First-principles data

crystal, space group, method, remark, result
EuCsI₂Cl, P4/mbm, r2SCAN+rVV10, -, principal EFG component Vzz at the Cl site 2.05 ×10²¹ V/m²; EFG asymmetry (Cl) 0.00; magnitude of the Cl quadrupole coupling constant 4.04 MHz; highest NQR transition frequency for Cl 2.02 MHz
PdNiTeO₆, P4₂nm, r2SCAN+U, -, effective mass of conduction electrons within the a–b plane 0.61 m_e; me* along c 1.9 m_e
PtPdSe₄, P2/m, r2SCAN+rVV10, "metallic, and in good metals electrons carry most of the heat", ratio of bulk to shear moduli (K/G) 1.83; longitudinal wave velocity 3.41 km s⁻¹; vt 1.92 km s⁻¹; average elastic wave velocity vm 2.14 km s⁻¹; Debye temperature 233 K; theoretical minimum κL 0.54 W/(m K)
Hg₂TlKCl₈, P1̄, r2SCAN+rVV10, -, ⟨V_Bader⟩(K) 21.6 Å³; ⟨V_Bader⟩(Tl) 18.3 Å³; ⟨V_Bader⟩(Hg) 23.2 Å³; ⟨V_Bader⟩(Cl) 31.4 Å³
TmHI2, R3m, r2SCAN+rVV10, -, effective mass of conduction electrons within the a–b plane 1.1 m_e; me* along c 0.42 m_e
Cr₂BiSbO₈, Cmmm, r2SCAN+U, -, average spin moment ms per Cr site including the moments it induces 3 μB
Sc₆CO₅, C2/m, r2SCAN meta-GGA, -, principal EFG component Vzz at the C site 0.02 ×10²¹ V/m²
MgCu2Al, Fm-3m, r2SCAN meta-GGA, -, average Mg Bader charge 1.60 e; average Cu Bader charge -1.26 e; average Al Bader charge 0.93 e
GaZn₂MgLa₄, R3̄m, r2SCAN meta-GGA, -, ε2^inter(0.5 eV) 36; ε2^inter(0.75 eV) 31; ε2^inter(1 eV) 30; ε2^inter(1.25 eV) 31; ε2^inter(1.5 eV) 29; ε2^inter(2 eV) 24
AuBrF, Imma, r2SCAN+rVV10, -, cell volume per atom 23.9 Å3/atom
potassium bismuth double tungstate, C2/c, r2SCAN meta-GGA, -, E_form -2.19 eV atom⁻¹
AuYSe₂, Pc, r2SCAN meta-GGA, -, Y 4d orbital occupancy per atom 1.8; Au 5d orbital occupancy per atom 9.5; VBM-referenced center of mass of the occupied Au 5d partial DOS -3.81 eV; Se 4p orbital occupancy per atom 4.7; VBM-referenced center of mass of the occupied Se 4p partial DOS -2.66 eV
CoIrPt, I4mm, HSE06 hybrid DFT, -, theoretical energy gap 0.00 eV
Rh₃Si₇, Im3̄m, r2SCAN meta-GGA, -, cell volume per atom 14.5 Å3/atom
CrAlIn₂O₆, R3, r2SCAN + SOC, -, MAE per unit volume 0.014 MJ/m³; magnetocrystalline energy 0.0095 meV per magnetic atom; spin contribution to the magnetization 0.33 T
CaMgSn6, P4/mmm, r2SCAN meta-GGA, -, real part of the dielectric function at 633 nm -34; imaginary part of the relative permittivity at 633 nm 18
Pd₃Si, C2/m, r2SCAN meta-GGA, -, optical absorption per unit volume of a small spherical particle in water between 400 and 700 nm 16 μm²/μm³; optical absorption per unit volume of a small spherical particle in water between 700 and 1350 nm 4.0 μm²/μm³
Ta4Nb3Sn, P4/mmm, r2SCAN meta-GGA, -, principal EFG component Vzz at the Ta site 9.67 ×10²¹ V/m²; EFG asymmetry (Ta) 0.42; magnitude of the Ta quadrupole coupling constant 741 MHz; highest NQR transition frequency for Ta 156 MHz; principal EFG component Vzz at the Sn site 1.89 ×10²¹ V/m²; EFG asymmetry (Sn) 0.00
Ca3Pm2UN6, C2/m, HSE06 hybrid DFT, 4f levels left out, theoretical energy gap 2.47 eV
ZnCoIrO6, P-31c, r2SCAN+U, -, ratio of bulk to shear moduli (K/G) 2.31; longitudinal wave velocity 5.74 km s⁻¹; vt 3.01 km s⁻¹; average elastic wave velocity vm 3.37 km s⁻¹; Debye temperature 463 K; theoretical minimum κL 1.4 W/(m K)
Sn₄Pt₃RhBa₂, P4̄m2, r2SCAN meta-GGA, -, ε2^inter(3 eV) 6.3; ε2^inter(5 eV) 7.9
nickel monosilicide, Pmmn, r2SCAN meta-GGA, -, average Ni Bader charge -0.43 e; average Si Bader charge 0.43 e
ReLaBa₂O₆, Fm3̄m, r2SCAN meta-GGA, -, principal EFG component Vzz at the Ba site 0.00 ×10²¹ V/m²; principal EFG component Vzz at the La site 0.00 ×10²¹ V/m²; principal EFG component Vzz at the Re site 0.00 ×10²¹ V/m²; principal EFG component Vzz at the O site 1.10 ×10²¹ V/m²; EFG asymmetry (O) 0.00; magnitude of the O quadrupole coupling constant 0.683 MHz
InZn₄As₃, R3̄m, r2SCAN meta-GGA, -, daylight transmission at 10 nm thickness 23 %; width of the hyperbolic region 0.02 eV; mean imaginary part of the interband dielectric function from 800 to 2500 nm 4.3